DFT results

crystal  space group  theory  remark  formation energy [eV/atom]  experiment
Ra$_2$SrPtO$_6$  Fm$\bar{3}$m  mBEEF  doubtful: it includes the strain energy of another functional's geometry  -2.07  -
Fe3Pt5CoNi  Pm  DFT-r2SCAN  -  -0.30  -
Mg$_2$Ga  P6$_3$/mmc  DFT-PBEsol  -  -0.06  Mg2Ga (P-62c): formation enthalpy -35.1 kJ/mol (referred to solid Mg and solid Ga)
HfZrFe$_2$Cu  Cc  DFT-HSE06  doubtful: it includes the strain energy of another functional's geometry  0.48  -
LaPd$_4$Hg  F$\bar{4}$3m  DFT-HSE06  doubtful: it includes the strain energy of another functional's geometry  -0.81  -
ZnWN$_2$  P6$_3$mc  DFT-r2SCAN  -  -0.45  -
ZrFeP  Pnma  MACE-MPA-0 (machine-learned potential)  -  -1.07  -
Ba$_2$Mg$_2$Au$_2$Si$_3$Ge  C2  DFT-r2SCAN  -  -0.52  -
AgBi$_3$Te$_4$  I4/mmm  OFR2  doubtful: it includes the strain energy of another functional's geometry  -0.09  -
PbGe11O16  C222  MACE-MPA-0 (machine-learned potential)  -  -1.41  -
IrRhZnIn  P$\bar{4}$3m  r²SCAN+SOC  doubtful: it includes the strain energy of another functional's geometry  -0.33  -
Ag2CdGeS4  Pna21  SG4  doubtful: it includes the strain energy of another functional's geometry  -0.29  -
Sc$_2$Ti$_2$Ni$_8$AlGa$_3$  Cm  DFT-r2SCAN  -  -0.55  -
InAl$_4$As$_2$Sb$_3$  Cm  MS2  doubtful: it includes the strain energy of another functional's geometry  -0.30  -
Mg$_2$AgInS$_4$  Cm  DFT-HSE06  -  -1.05  -
Sr$_2$Si$_2$S$_3$O$_3$  Fmmm  WC  doubtful: it includes the strain energy of another functional's geometry  -1.75  -
Ca3Mg2Ga4  C2/m  BEEF-vdW  doubtful: it includes the strain energy of another functional's geometry  -0.35  -
La$_3$Pd  Cmcm  PET-OMat-S (machine-learned potential)  -  -0.42  -
CdTiN$_2$  Pna2$_1$  PET-OMat-S+D3(BJ) (machine-learned potential)  -  -0.76  -
Pt$_3$TeS$_5$  Cm  HSE06+D3(BJ)  doubtful: it includes the strain energy of another functional's geometry  -0.47  -
Au$_3$Sn$_4$  C2/m  DFT-r2SCAN  -  -0.10  -
GaBi$_2$  I4/mmm  MACE-MPA-0 (machine-learned potential)  -  0.09  -
ZrPbO$_4$  I4$_1$md  DFT-r2SCAN  -  -2.34  -
Bi3SbS6  Cmc21  N12  doubtful: it includes the strain energy of another functional's geometry  -0.23  -
Ti$_5$Se$_4$  I4/m  DFT-r2SCAN  -  -1.18  -
Ga$_3$AlAs$_2$Sb$_2$  Amm2  BEEF-vdW  -  -0.24  -
La$_2$AsTe  R$\bar{3}$m  r²SCAN+SOC  doubtful: it includes the strain energy of another functional's geometry  -1.91  -
Ge$_8$Se$_2$TeS$_5$  Cm  DFT (LDA)  doubtful: it includes the strain energy of another functional's geometry  -0.30  -
Sc$_{10}$SbAs$_7$Se$_2$  Pm  BEEF-vdW  doubtful: it includes the strain energy of another functional's geometry  -1.36  -
CsTiO6I  P312  DFT-HSE06  -  -1.54  -
V$_3$WRh$_8$  C2/m  DFT-PBEsol  doubtful: it relaxed to a cell whose proportions differ from the given one's by over 8%  -0.27  -
Y2SnC  P63/mmc  DFT-HSE06  doubtful: it includes the strain energy of another functional's geometry  -0.68  -